Computed values

* Ga [Cmcm], (011) top surface, current along [100], single crystal with fully diffuse surfaces: r2SCAN + a Boltzmann size-effect model (remark: not checked against measurements; the lattice has imaginary phonons at 295 K in one or more functionals) square-wire resistivity at 295 K and 5 nm linewidth 23.8 micro-ohm cm, square-wire resistivity at 295 K and 10 nm linewidth 18.3 micro-ohm cm, square-wire resistivity at 295 K and 20 nm linewidth 15.3 micro-ohm cm